Simulation summary

formula; space group; system; theory; remark; electron effective mass [m_0]
cubic Cs₆TeSF₂; Fm3̄m, cubic; -; RPBE; -; 0.28
orthorhombic H₂CrO₂; Cmc2₁, orthorhombic; -; r2SCAN; not the ground state; 0.59
monoclinic MnCdV₂O₇; C2, monoclinic; -; AM05; "not the ground state; doubtful"; 1.97
rhombohedral ZnGa₂S₄; R3̄m, rhombohedral; -; r2SCAN+D3(BJ); -; 0.22
rhombohedral LiAgTa₂O₆; R32, rhombohedral; -; PBEsol; -; 0.59
orthorhombic ordered SnS₀.₅Se₀.₅; Amm2, orthorhombic; atomically thin sheet, 1 layer; r2SCAN+rVV10; -; 0.14
monoclinic ordered Sn₀.₂₅Ge₀.₇₅O₂; C2/m, monoclinic; -; TASK; -; 0.26
ZrSn2S6; C2/m; sheet, 1 layer; LDA; -; 0.56